DFT results

hybrid DFT (HSE06) run on m-HfO2, C–F defect pair (C(O)–F(O)) finished: binding energy of the complex (energy released on pairing) for (C(O)-F(O))⁴⁺ formed from C(O)³⁺ + F(O)¹⁺ = -0.53 eV, binding energy of the complex (energy released on pairing) for (C(O)-F(O))²⁺ formed from C(O)¹⁺ + F(O)¹⁺ = 0.04 eV, binding energy of the complex (energy released on pairing) for (C(O)-F(O))¹⁻ formed from C(O)²⁻ + F(O)¹⁺ = 0.75 eV
hybrid DFT (HSE06) run on monoclinic Hf1 O4 Zr1 (Pc, No. 7), Al–Ta defect pair (Al(Hf)–Ta(Hf)), an ordered alloy finished: binding energy of the complex (energy released on pairing) for (Al(Hf)-Ta(Hf))¹⁺ formed from Al(Hf)⁰ + Ta(Hf)¹⁺ = 0.25 eV, binding energy of the complex (energy released on pairing) for (Al(Hf)-Ta(Hf))⁰ formed from Al(Hf)¹⁻ + Ta(Hf)¹⁺ = 0.39 eV, binding energy of the complex (energy released on pairing) for (Al(Hf)-Ta(Hf))¹⁻ formed from Al(Hf)¹⁻ + Ta(Hf)⁰ = 0.09 eV, binding energy of the complex (energy released on pairing) for (Al(Hf)-Ta(Hf))²⁻ formed from Al(Hf)¹⁻ + Ta(Hf)¹⁻ = -0.03 eV